With PBE, we obtain for CoCu (Pm-3m, no. 221) (external pressure of 10 GPa) a density of states within about 0.2 eV of the Fermi energy of 0.764 states/eV per atom, an avg. Fermi velocity v_F of 3.530 10⁵ m/s, a spin polarisation near the Fermi level of -69.74 % and a maximum atom-resolved spin moment of 1.407 μ_B.
Calculations on RuCoNiGe6 (P3m1, no. 156) (in the RuCoNiSi6 lattice) with PBEsol yield a density of states within about 0.2 eV of the Fermi energy of 0.343 states/eV per atom.
Calculations on AlBAsSb (Pmm2, no. 25) with LDA yield a density of states within about 0.2 eV of the Fermi energy of 0.052 states/eV per atom.
Calculations on NaSn2As2 (R-3m, no. 166) with rSCAN yield a density of states within about 0.2 eV of the Fermi energy of 0.291 states/eV per atom.
Calculations on PtPdSi2 (Pmn2_1, no. 31) (biaxially strained by -2% in the (001) plane) with PBE yield a density of states within about 0.2 eV of the Fermi energy of 0.256 states/eV per atom, an energy difference ΔE with respect to the unstrained lattice of 9.465 meV/atom and an average in-plane stress (tensile positive) of -5.067 GPa.
With PW91, we obtain for MoP (P-6m2, no. 187) a density of states within about 0.2 eV of the Fermi energy of 0.413 states/eV per atom and an avg. Fermi velocity v_F of 5.925 10⁵ m/s.
With TPSS, we obtain for Mn2Ag4GaSi (R-3m, no. 166) a density of states within about 0.2 eV of the Fermi energy of 0.323 states/eV per atom, a spin polarisation near the Fermi level of -16.04 % and a maximum atom-resolved spin moment of 3.951 μ_B.
Calculations on Nb2MnSi6 (C222, no. 21) with LDA yield a density of states within about 0.2 eV of the Fermi energy of 0.372 states/eV per atom, a spin polarisation near the Fermi level of -24.86 % and a maximum atom-resolved spin moment of 0.688 μ_B.
With r2SCAN, we obtain for PdPtGeSi (Pm, no. 6) (in the CoPtGeSi lattice) a density of states within about 0.2 eV of the Fermi energy of 0.212 states/eV per atom.
Calculations on TiTaCoAl3 (Amm2) (+1.5% biaxial strain in the (010) plane) with r2SCAN yield a density of states within about 0.2 eV of the Fermi energy of 0.422 states/eV per atom, an energy difference ΔE with respect to the unstrained lattice of 4.209 meV/atom and an average in-plane stress (tensile positive) of 3.077 GPa.
With PBEsol, we obtain for V3PdCu3In (P4mm) a density of states within about 0.2 eV of the Fermi energy of 0.798 states/eV per atom.
With r2SCAN, we obtain for ScP2S4I (P4/mmm) a density of states within about 0.2 eV of the Fermi energy of 0.269 states/eV per atom.
With r2SCAN, we obtain for ZrMoN2 (P-6m2, no. 187) (biaxially strained by +3% in the (0001) plane) a density of states within about 0.2 eV of the Fermi energy of 0.210 states/eV per atom and an avg. Fermi velocity v_F of 2.328 10⁵ m/s.
With PBE, we obtain for Fe2P-type Pd2Si (external pressure of 7.5 GPa) a density of states within about 0.2 eV of the Fermi energy of 0.224 states/eV per atom.
With optB88-vdW, we obtain for Ti3Mn3InSb (Amm2) (+2.4% biaxial strain in the (001) plane) (remark: doubtful) a density of states within about 0.2 eV of the Fermi energy of 0.856 states/eV per atom, a spin polarisation near the Fermi level of -17.69 % and a maximum atom-resolved spin moment of 2.531 μ_B.
With TPSS, we obtain for hcp Rh (P6_3/mmc, no. 194) a density of states within about 0.2 eV of the Fermi energy of 1.671 states/eV per atom and an avg. Fermi velocity v_F of 4.034 10⁵ m/s.
Calculations on LiSn3O4 (Cmmm) (at 20 GPa) with PBE yield a density of states within about 0.2 eV of the Fermi energy of 0.258 states/eV per atom.
Calculations on a two-dimensional (2D) nanosheet of TaSbBr with r2SCAN yield a density of states within about 0.2 eV of the Fermi energy of 0.570 states/eV per atom.
With rSCAN, we obtain for TiMoS4 (P-6m2, no. 187) (remark: doubtful) a density of states within about 0.2 eV of the Fermi energy of 0.143 states/eV per atom.
With r2SCAN, we obtain for B2 YZn (Pm-3m) a density of states within about 0.2 eV of the Fermi energy of 0.919 states/eV per atom and an avg. Fermi velocity v_F of 3.780 10⁵ m/s.
Calculations on Sc4RuZnGa2 (R-3m, no. 166) (-1.5% [0001] uniaxial strain) with PBEsol yield a density of states within about 0.2 eV of the Fermi energy of 0.478 states/eV per atom, an energy difference ΔE with respect to the unstrained lattice of 2.625 meV/atom and a stress along the uniaxial loading direction (positive for tension) of -3.158 GPa.
With PBE+D3(BJ), we obtain for MgIn3 (I4/mmm, no. 139) a density of states within about 0.2 eV of the Fermi energy of 0.414 states/eV per atom, an avg. Fermi velocity v_F of 12.48 10⁵ m/s and a relative total energy (P4/mmm phase taken as zero) of -5.54 meV/atom.
Calculations on BiIn3PAs3 (Amm2, no. 38) with LDA yield a density of states within about 0.2 eV of the Fermi energy of 0.250 states/eV per atom.
Calculations on FeCoPdAu (Pmmm, no. 47) with revPBE yield a density of states within about 0.2 eV of the Fermi energy of 0.821 states/eV per atom, an avg. Fermi velocity v_F of 3.238 10⁵ m/s, a spin polarisation near the Fermi level of -66.69 % and a maximum atom-resolved spin moment of 3.081 μ_B.
Calculations on RbSr3AsSe2 (P4/mmm, no. 123) (-3% biaxial strain parallel to (001), zero out-of-plane strain) with revPBE yield a density of states within about 0.2 eV of the Fermi energy of 0.209 states/eV per atom.
With TPSS, we obtain for HfTa4C2N3 (R3m) (at 8 GPa) a density of states within about 0.2 eV of the Fermi energy of 0.291 states/eV per atom.
With PBEsol, we obtain for YZnIn (Imma, no. 74) (+3% [010] uniaxial strain) a density of states within about 0.2 eV of the Fermi energy of 0.791 states/eV per atom.
With LDA, we obtain for Fe3CoMn3 (Cm, no. 8) (+1% biaxial strain parallel to (100), zero out-of-plane strain) (remark: doubtful) a density of states within about 0.2 eV of the Fermi energy of 1.560 states/eV per atom.
With rev-vdW-DF2, we obtain for WC-type NbN (biaxially strained by +1.5% in the (0001) plane) a density of states within about 0.2 eV of the Fermi energy of 0.126 states/eV per atom, an energy difference ΔE with respect to the unstrained lattice of 10.80 meV/atom and an average in-plane stress (tensile positive) of 10.34 GPa.
Calculations on Hg2TeS (R-3m, no. 166) (in the Ga2TeS lattice) with LDA yield a density of states within about 0.2 eV of the Fermi energy of 0.436 states/eV per atom and an avg. Fermi velocity v_F of 6.926 10⁵ m/s.
With BLYP, we obtain for CoNiGe (P3m1, no. 156) a density of states within about 0.2 eV of the Fermi energy of 0.780 states/eV per atom, a spin polarisation near the Fermi level of -17.31 % and a maximum atom-resolved spin moment of 0.488 μ_B.
Calculations on PdCuSnBi (Pmm2, no. 25) with WC yield a density of states within about 0.2 eV of the Fermi energy of 0.475 states/eV per atom.